PBEsol gives PtTbP [P-6m2] an enthalpy of formation of -1.4 eV/atom.
r2SCAN+rVV10 gives GaOBr [Pmmn] an enthalpy of formation of -1.5 eV/atom.
r2SCAN+rVV10 predicts that RhTeI [P3m1] has an enthalpy of formation of -0.4 eV/atom.
r2SCAN gives AuRh6Ge3As [P-6m2] an enthalpy of formation of -0.4 eV/atom.
r2SCAN gives MgLu2S4 thiospinel an enthalpy of formation of -2.2 eV/atom.
LDA predicts that Bi4Sm2O9 [Ibam] has an enthalpy of formation of -2.2 eV/atom.
r2SCAN+rVV10 gives Ce4Li2N4Se3 [R-3m] an enthalpy of formation of -1.8 eV/atom.
r2SCAN predicts that LaIrGa [Pnma] has an enthalpy of formation of -0.9 eV/atom.
r2SCAN gives B2 CsF an enthalpy of formation of -2.8 eV/atom. Experiment gives CsF (cubic, Fm-3m) a formation enthalpy of -553.5 kJ/mol (298 K).
r2SCAN+rVV10 predicts that Ba2InSbTe5 [Cmc21] has an enthalpy of formation of -1.1 eV/atom.
PBE gives ZrTe [P4/nmm] an enthalpy of formation of -0.9 eV/atom.
r2SCAN gives ScTaC2 [R-3m] an enthalpy of formation of -0.8 eV/atom.
r2SCAN predicts that ScAlO3 [P63/mmc] has an enthalpy of formation of -3.6 eV/atom.
r2SCAN+rVV10 predicts that Ra3BiBO3 [P63/mmc] has an enthalpy of formation of -2.4 eV/atom.
r2SCAN gives NaScS2 [R-3m] an enthalpy of formation of -2.0 eV/atom.
r2SCAN gives tetragonal γ-AlLiO2 an enthalpy of formation of -3.0 eV/atom. Experimentally, it has a formation enthalpy of -1188.7 kJ/mol (γ, 298.15 K, solution calorimetry).